compound, case, theory, remark, result
ferroelectric Pca2_1 Hf0.5Zr0.5O2(111) film sandwiched between Ru(0001) electrodes under short-circuit conditions, "6 cation planes thick, ordered alloy, hcp Ru strained to fit the film, single domain, polarization counted from cubic fluorite, with Ga in place of all the outermost cations and 1/2 O removed for each outermost cation at its top interface, polarized away from the top interface", PBEsol on r2SCAN+rVV10 geometries, the same calculation in HSE06 missed its lab check, electron Schottky barrier height with polarization pointing away from the interface 1.92 eV; conduction-band offset from the electrode Fermi level (P toward the interface) 1.75 eV; hole Schottky barrier height with polarization pointing away from the interface 2.02 eV; p-type Schottky barrier with polarisation pointing towards the interface 2.20 eV
otherwise H-covered Si(110), "reaction Ge2H5* + H* → GeH2* + GeH4(g) (elimination from an adsorbed fragment; the group's GeH3 leaves with the other site's H, and its Ge atom bonds to that site) at two bonded surface atoms (Ge-Ge2H5 and Ge-H), 1.25 nm² cell", r2SCAN+rVV10, not checked against measurements; the saddle may be that of another motion, activation energy 2.26 eV; reverse barrier from the adsorbed products 0.67 eV
Ti-doped Σ9 (221)[1-10] symmetric tilt grain boundary in fcc Ir, "substitutional solute on the Ir site, 2.25 atoms nm⁻²", LAK + Landauer transport, the same calculation in r2SCAN missed its lab check on pure metals' clean boundaries; may not be converged, segregation-induced change in GB specific resistance 0.173 fΩ m²; RA product 0.847 fΩ m²; mean electron reflection probability 62.0 %; areal Landauer conductance 0.7317 ×10¹⁵ S/m²
"NH2/H-terminated Si(100)-(2×1) (one of each per dimer, all NH2 on the same side of the dimer row)", "band of the symmetric C-H stretch of CH3 bonded to C (3 modes per cell) at the reacting site after the step N-H* + Hf(NEtMe)4 → N-Hf(NEtMe)3* + HNEtMe, 1.2 nm² per periodic cell", rev-vdW-DF2, not checked against measurements; the product may have lower forms, IR intensity per cell with the field normal to the surface 21 km/mol